- WO₂ClF + HF → WO₂F₂ + HCl protolysis transition state in the gas phase, singlet path: ωB97X-D3(BJ) W-Cl distance (breaking bond) 2.58 Å, Mayer bond order for the W-Cl bond being cleaved 0.51, H-F distance (breaking bond) 1.24 Å, Mayer bond order for the H-F bond being cleaved 0.34, forming W–F bond length 2.04 Å, Mayer bond order of the forming W-F bond 0.56